First-principles data

monoclinic Al₂B₂N₂SbAs (Cm, monoclinic), keeping the Ga₂B₂N₂SbAs lattice | r²SCAN+SOC | electronic DOS in a window of about ±0.2 eV centered on the Fermi energy 0.035 states/eV per atom
tetragonal Pb₂Au₂La (I4/mmm, tetragonal) | DFT-PBEsol | electronic DOS in a window of about ±0.2 eV centered on the Fermi energy 0.356 states/eV per atom
cubic ZnCuAuTi (F-43m, cubic) | DFT-HSE06 | electronic DOS in a window of about ±0.2 eV centered on the Fermi energy 0.314 states/eV per atom | average electron speed at the Fermi level 5.045 10⁵ m/s | modulus of rigidity (Hill average) 41.64 GPa | Hill Young's modulus E_H 113.8 GPa | elastic stiffness constant C11 158.6 GPa | elastic stiffness constant C12 133.8 GPa
tetragonal InPtCa₂ (P4/mmm, tetragonal) | DFT (LDA) | electronic DOS in a window of about ±0.2 eV centered on the Fermi energy 0.476 states/eV per atom